Calculated properties

[DFT (PBEsol)] tetragonal SrFe2As2 [I4/mmm, #139] (remark: doubtful): DOS near E_F (about ±0.2 eV) = 0.617 states/eV per atom
[DFT (PBE)] rhombohedral Fe4O3S3 [R32, #155], 5 GPa (remark: not the ground state): DOS near E_F (about ±0.2 eV) = 0.667 states/eV per atom, spin polarization near E_F = -92.77 %, largest atomic spin magnetic moment = 1.203 μB